Computed values

## In-Bi compound InBi (P4/nmm), Mn_In, 1 in every 16 substituted
PET-OMat-S (machine-learned potential) results
substitution energy: 1.20 eV

## Ba₄Sr₂N₃H₃ (C2/m)
TM results
remark: doubtful: it includes the strain energy of another functional's geometry
energy of mixing from Ba2NH and Sr2NH in the P-3m1 structure: 2.504 meV/atom

## LaYAgCu (F-43m), (110) surface, 7.6 Å film
r2SCAN+SOC results
work function: 3.04 eV

## NaYPO₄F (C2/m), Hf_Y, 1 in every 4 substituted
DD-RSH-CAM results
remark: doubtful: differences from other cells or methods may come from unequal k-meshes, smearings or other settings
largest spin moment on one atom: 0.523 μB

## Pt-In compound Pt₃In₂ (P6₃/mmc), Ag_In (site 2 of 3), 1 in every 16 substituted
hybrid DFT (HSE06) results
density of states within about 0.4 eV of the Fermi level: 0.249 states/eV per atom

## NiAgCu2 (P4/mmm), Au substituting for Ni, 1 in 8
DFT (r2SCAN) results
substitution energy: -0.24 eV

## wurtzstannite Cu₂ZnSnS₄, Ge_Sn, 1 in every 4 substituted
DFT (r2SCAN) results
remark: doubtful
calculated widest gap near the Fermi level: 0.554 eV

## ScAgSe2 (P212121), (100) surface, 7.9 Å film
DFT (PBEsol) results
surface energy: 0.39 J/m2

## vanadium tungsten silicide (V₂WSi₆) (C222)
DFT (r2SCAN) results
density of states within about 0.2 eV of the Fermi level: 0.427 states/eV per atom

## 9R Cu, (10-11) surface, slab thickness = 10.8 Å
DFT (PBEsol) results
surface energy: 1.71 J/m2
observed: Cu (Fm-3m): mean surface energy 1.73 J/m² (at high temperature, in vacuum or inert gas, zero creep)

## hafnium silicide (Hf₃Si₂), thin film exposing the (101) face, t ≈ 8 Å, outermost Hf atoms replaced with Zr
hybrid DFT (HSE06) results
density of states within about 0.2 eV of the Fermi level: 0.543 states/eV per atom

## Sc-Co-Al compound Sc₂Co₃Al, thin film exposing the (10-10) face, about 9 Å thick, orientation given in the ordered crystal's axes, with nickel in place of the outermost cobalt
DFT (r2SCAN) results
remark: doubtful
work function: 3.46 eV